tetragonal SnTiSr2O6 (P4/mmm), applied [110]–[001] shear of +4.5%
functional: PBE
remark: doubtful
harmonic mean of the directional hole effective masses: 1.157 m₀

monoclinic AlSc2YN4 (P2/m)
functional: PBE
harmonic mean of the directional hole effective masses: 0.326 m₀